DFT results

compound	symmetry	system	functional	remark	(0001) out-of-plane strain [%]
nevskite (BiSe)	P-3m1	-0.8% biaxial strain in the (0001) plane	PBE+D3(BJ)	-	0.933
rhombohedral In<sub>3</sub>GaSbP<sub>3</sub>	R3m, rhombohedral	-0.5% isotropic strain within the (0001) plane	LDA	-	0.329
rhombohedral RuCo<sub>3</sub>Si<sub>4</sub>	R3, rhombohedral	-1% isotropic strain within the (0001) plane	PBE	-	0.801
hexagonal HfTa<sub>2</sub>NbN<sub>4</sub>	P-6m2, hexagonal	+2.4% isotropic strain within the (0001) plane	PBEsol	-	-1.254
siderite (FeCO<sub>3</sub>)	R-3c, rhombohedral	+1.6% isotropic strain within the (0001) plane	PBEsol	-	-1.939
CrTaS2Se2	P3m1	+1.5% biaxial strain in the (0001) plane	rev-vdW-DF2	-	-0.701
trigonal Ga<sub>2</sub>AsSb	P3m1, trigonal	+2% isotropic strain within the (0001) plane	PBE	-	-0.681
rhombohedral Ge<sub>4</sub>Si<sub>3</sub>	R3m, rhombohedral	-3.6% isotropic strain within the (0001) plane	PBEsol	-	1.639
rhombohedral InAl<sub>3</sub>As<sub>4</sub>	R3m, rhombohedral	+0.8% isotropic strain within the (0001) plane	PBE	-	-0.397
rhombohedral ZnSnO<sub>3</sub>	R32, rhombohedral	+2% isotropic strain within the (0001) plane	PBEsol	-	-1.744
hexagonal BiTaSe<sub>4</sub>	P-6m2, hexagonal	-1.5% isotropic strain within the (0001) plane	PBE+D3(BJ)	-	0.909
trigonal HfZrSnS<sub>6</sub>	P3m1, trigonal	+2% isotropic strain within the (0001) plane	PBE+D3(BJ)	-	-1.067
trigonal TiSnS<sub>4</sub>	P-3m1, trigonal	-1.2% isotropic strain within the (0001) plane	PBE+D3(BJ)	-	0.746
rhombohedral BaSrO<sub>2</sub>	R-3m, rhombohedral	-4.5% isotropic strain within the (0001) plane	PBE	-	3.005
trigonal In<sub>2</sub>AlSbAs<sub>2</sub>	P3m1, trigonal	+0.8% isotropic strain within the (0001) plane	PBEsol	-	-0.472
hexagonal Mn<sub>5</sub>Si<sub>3</sub>	P6<sub>3</sub>/mcm, hexagonal	+3% isotropic strain within the (0001) plane	PBEsol	-	-1.676
hexagonal Cr<sub>3</sub>C<sub>2</sub>N	P-62m, hexagonal	+0.8% isotropic strain within the (0001) plane	PBE	doubtful	-0.324
trigonal TaSnSe<sub>4</sub>	P-3m1, trigonal	-3% isotropic strain within the (0001) plane	PBE+D3(BJ)	-	1.665
trigonal TaWSe<sub>2</sub>Te<sub>2</sub>	P3m1, trigonal	+0.75% isotropic strain within the (0001) plane	PBE+D3(BJ)	-	-0.478
trigonal HfMoCN	P3m1, trigonal	-1.2% isotropic strain within the (0001) plane	r2SCAN	-	0.877
hexagonal Mo<sub>3</sub>CrN<sub>4</sub>	P-6m2, hexagonal	+0.8% isotropic strain within the (0001) plane	PBEsol	-	-0.420
MoN	P63/mmc	-1.6% biaxial strain in the (0001) plane	PBEsol	-	0.924
CuPt-ordered Ga<sub>2</sub>PAs	-	+1.5% isotropic strain within the (0001) plane	PBE	-	-0.610
hexagonal InS	P-6m2, hexagonal	+1.5% isotropic strain within the (0001) plane	PBE+D3(BJ)	-	-1.182